Computed values

r²SCAN gives LiAl₃In₂S₄Se₄ (P4̄) a ΔHf of -1.0 eV/atom.

GGA-PBEsol predicts that the (112̄0) facet of ErTlSe₂ (R3̄m) (4.1 Å film) has a surface formation energy of 0.5 J m-2.

r²SCAN predicts that Pd₅Zn₂Si (Pbam) has a V/N of 14 Å³ per atom.

EV93 predicts that the (100) surface of LaVO3 (Pnma) (5.5 Å film) (remark: not the ground state) has a work function Φ of 2.4 eV.